GGA-PBEsol predicts that hexagonal MgNi₂Al [P6₃/mmc, #194] has a vt (polycrystal) of 3.238 km s⁻¹ and a Debye temperature ΘD from the average sound velocity of 449.4 K.
GGA-PBEsol gives orthorhombic ZrZnSnAl [Pmmm, #47] a vt (polycrystal) of 2.607 km s⁻¹ and a Debye temperature ΘD from the average sound velocity of 328.9 K.
r²SCAN predicts that tetragonal UAsSe [I4/mmm, #139] has a vt (polycrystal) of 2.338 km s⁻¹ and a Debye temperature ΘD from the average sound velocity of 271.2 K.
GGA-PBEsol gives tetragonal Cr₇Sn [I4/mmm, #139] (remark: doubtful) a vt (polycrystal) of 3.695 km s⁻¹ and a Debye temperature ΘD from the average sound velocity of 526.7 K.
GGA-PBEsol gives cubic Mn₂GaS₄ [Fd3̄m, #227] (remark: not the ground state) a vt (polycrystal) of 2.486 km s⁻¹ and a Debye temperature ΘD from the average sound velocity of 299.3 K.
GGA-PBEsol gives tetragonal CoPd₃ [P4/nmm, #129] (on the lattice of CoNi3) a vt (polycrystal) of 3.534 km s⁻¹ and a Debye temperature ΘD from the average sound velocity of 544.1 K.
r²SCAN predicts that tetragonal ZrFe₄Al₈ [I4/mmm, #139] (at 5 GPa) has a vt (polycrystal) of 4.617 km s⁻¹ and a Debye temperature ΘD from the average sound velocity of 637.0 K.
GGA-PBEsol gives tetragonal ordered TiSi₀.₅Ge₀.₅O₄ [I4̄m2, #119] a vt (polycrystal) of 4.527 km s⁻¹ and a Debye temperature ΘD from the average sound velocity of 699.0 K.